1. CH2CHCCH adsorbed on Mo(111): rev-vdW-DF2 minimum adsorbate–surface C–Mo distance 2.08 Å, r_max(C–H), adsorbate-internal bonds 1.14 Å, maximum C-C bond length within the adsorbate 1.49 Å